Calculated properties

compound, space group, system, method, remark, result
V₄W, "R3̄m, rhombohedral", -, PET-OMat-S (machine-learned potential), -, formation energy per atom -0.04 eV atom⁻¹
Cu₂CdSnS₂Te₂, "C2, monoclinic", -, r2SCANh, -, calculated VBM–CBM gap 0.79 eV
Mg₂GaAl₂, "P2/m, monoclinic", -, vdW-DF-cx, -, calculated VBM–CBM gap 0.00 eV
Li₂ZnSi, "F4̄3m, cubic", -, PET-OMAD-S (machine-learned potential), without LO-TO splitting, maximum zone-center phonon frequency (no LO-TO splitting) 400 cm^-1
scandium niobate, "C2/m, monoclinic", +1.6% (001) biaxial strain, HSE06, -, distance from Nb to its farthest first-shell neighbor 2.283 Å; lattice strain Δd/d0 of the (001) planes -0.938 %
TiRh, "Cmcm, orthorhombic", -, r2SCAN+SOC, -, DOS near EF (about ±0.4 eV) 0.903 states/eV per atom
AgCuZnGeTe4, I-4, -1.5% biaxial strain in the (001) plane, r²SCAN, -, volume per atom 28.5 Å3/atom
ordered Hf₀.₈Zr₀.₂S₁.₈Te₀.₂, "P3m1, trigonal", uniaxially strained by +3% along [112̄0], optB88-vdW, -, DOS near EF (about ±0.4 eV) 0.218 states/eV per atom; strain energy per atom 7.623 meV/atom; axial stress under uniaxial loading (tensile positive) 3.555 GPa
ordered Sc₀.₅Al₀.₅N, "P4/mmm, tetragonal", -, DD-r2SCANH, -, calculated Eg (direct) 1.809 eV
Hf₂CoN, "Cmcm, orthorhombic", "-2.4% uniaxial deformation along [010], cell otherwise fixed", rVV10, -, calculated VBM–CBM gap 0.00 eV
Hf₂Mo₂CN₂, "Imm2, orthorhombic", -, r²SCAN, -, DOS near EF (about ±0.2 eV) 0.440 states/eV per atom
CoFe₄, "C2/m, monoclinic", -, PBEsol+DMFT, -, calculated VBM–CBM gap 0.00 eV